DFT results

[r²SCAN+rVV10] EtOH adsorbed on bare diamond(100), with symmetric dimers (2×1), coverage 0.99 per nm², intact (remark: a lower magnetic state wasn't used; at best metastable, as a reacted form is lower in r2SCAN+rVV10): shortest nonbonded distance from adsorbate H to surface C = 2.18 Å